Calculated properties

crystal & space group & case & theory & result \\
\hline
Heusler TiCu2Al & - & +1% isotropic strain within the (110) plane & r2SCAN meta-GGA & mass density 6.189 g/cm³; average nearest-neighbor distance 2.585 Å; smallest first-neighbour distance of copper 2.582 Å; maximum first-shell Cu–neighbour separation r_max 2.620 Å; ε⊥ (normal to the (110) plane) -0.668 % \\
CaBi2O4 & #12 & - & r2SCAN+D3(BJ) & mass density 7.368 g/cm³; average nearest-neighbor distance 2.106 Å; lattice parameter a 18.99 Å; unit-cell parameter b 4.232 Å; c lattice constant 5.875 Å; lattice angle β of the conventional cell 94.54 deg \\
HfMoSn & #107 & - & r2SCAN meta-GGA & mass density 11.34 g/cm³; average nearest-neighbor distance 2.895 Å; lattice parameter a 3.545 Å; c lattice constant 9.165 Å; mean distance between the molybdenum site and the 10 closest atoms 2.945 Å \\
ZnIn3PTe2Se2 & P1 & - & HSE06 hybrid DFT & mass density 5.265 g/cm³; average nearest-neighbor distance 2.548 Å; lattice parameter a 5.954 Å; unit-cell parameter b 7.265 Å; c lattice constant 7.440 Å; Te–neighbour distance averaged over the 3 closest atoms 2.788 Å \\
HfPt2SSe5 & #156 & - & r2SCAN+rVV10 & mass density 8.262 g/cm³; average nearest-neighbor distance 2.540 Å; lattice parameter a 3.696 Å; c lattice constant 16.91 Å; mean distance between the hafnium site and the 6 closest atoms 2.657 Å \\
CdY2Ag & #123 & - & r2SCAN meta-GGA & mass density 6.624 g/cm³; average nearest-neighbor distance 3.164 Å; lattice parameter a 3.664 Å; c lattice constant 7.434 Å; mean distance between the cadmium site and the 14 closest atoms 3.429 Å \\
double perovskite Ba2LuTaO6 & - & - & HSE06 hybrid DFT & mass density 8.188 g/cm³; average nearest-neighbor distance 2.206 Å; mean distance between the lutetium site and the 6 closest atoms 2.202 Å \\
ordered ScClI0.5Br1.5 & #1 & - & HSE06+D3 & mass density 3.357 g/cm³; average nearest-neighbor distance 2.600 Å; lattice parameter a 6.592 Å; unit-cell parameter b 6.719 Å; c lattice constant 7.007 Å; I–neighbour distance averaged over the 2 closest atoms 2.863 Å \\
Hf2VS2Se4 & #156 & - & r2SCAN+D3(BJ) & mass density 6.402 g/cm³; average nearest-neighbor distance 2.557 Å; lattice parameter a 3.622 Å; c lattice constant 17.99 Å; mean distance between the vanadium site and the 6 closest atoms 2.493 Å \\
Ba2Cu2STe2 & #12 & - & r2SCAN meta-GGA & mass density 5.885 g/cm³; average nearest-neighbor distance 2.662 Å; lattice parameter a 12.84 Å; unit-cell parameter b 4.367 Å; c lattice constant 8.100 Å; lattice angle β of the conventional cell 121.1 deg \\
LuAl & #221 & -0.8% axial strain in the [001] direction & r2SCAN meta-GGA & mass density 7.884 g/cm³; average nearest-neighbor distance 3.023 Å; smallest first-neighbour distance of aluminum 3.023 Å; maximum first-shell Al–neighbour separation r_max 3.023 Å; average lateral strain 0.326 % \\
Fr4ZnAs2 & #166 & - & HSE06 hybrid DFT & mass density 5.394 g/cm³; average nearest-neighbor distance 3.148 Å; lattice parameter a 6.414 Å; c lattice constant 28.71 Å; average As nearest-neighbor distance 2.317 Å \\
SrCa3Rh & #221 & - & r2SCAN meta-GGA & mass density 2.857 g/cm³; average nearest-neighbor distance 3.061 Å; lattice parameter a 5.653 Å; mean distance between the rhodium site and the 6 closest atoms 2.826 Å \\
Hf2WSb & #123 & - & r2SCAN meta-GGA & mass density 13.89 g/cm³; average nearest-neighbor distance 2.952 Å; lattice parameter a 3.589 Å; c lattice constant 6.149 Å; mean distance between the tungsten site and the 10 closest atoms 2.964 Å \\
Mo2W5 & #166 & - & r2SCAN meta-GGA & mass density 16.64 g/cm³; average nearest-neighbor distance 2.740 Å; lattice parameter a 4.473 Å; c lattice constant 19.20 Å; mean distance between the molybdenum site and the 8 closest atoms 2.740 Å \\
Al7P3As2Sb2 & #160 & - & r2SCAN meta-GGA & mass density 3.396 g/cm³; average nearest-neighbor distance 2.445 Å; lattice parameter a 4.050 Å; c lattice constant 69.71 Å; mean distance between the aluminum site and the 4 closest atoms 2.486 Å \\